Computed values

hexagonal lanthanum oxide [P-3m1], nitrogen at the oxygen position next to nitrogen at the oxygen position, charge +2, spin 1, on the O site with 6 La at a mean 2.73 Å and the O site with 4 La at a mean 2.39 Å, about Cs symmetry / PBEsol on HSE06 geometries (remark: such values missed their lab check; not corrected for spin contamination; values under 150 MHz may be the supercell's) / D_SS 15229 MHz / magnitude of the spin-spin contribution to the fine-structure parameter E 51 MHz
4H-silicon carbide, magnesium at the silicon position next to gallium at the silicon position, 4H phase, S = 3/2 center at the Si h site and Si k site, net charge 0 e, local symmetry close to Cs / PBEsol on HSE06 geometries (remark: such values missed their lab check; not corrected for spin contamination; values under 150 MHz may be the supercell's) / D_SS -258 MHz / magnitude of the spin-spin contribution to the fine-structure parameter E 19 MHz